DFT-r2SCAN run on BaAgGa intermetallic in No. 198 finished: 5p orbital population per Ba atom (occupied states) = 6.0, band center ε_5p − E_F of occupied Ba states = -14.07 eV, 4d orbital population per Ag atom (occupied states) = 9.8, band center ε_4d − E_F of occupied Ag states = -5.14 eV, 4s orbital population per Ga atom (occupied states) = 1.6, band center ε_4s − E_F of occupied Ga states = -6.01 eV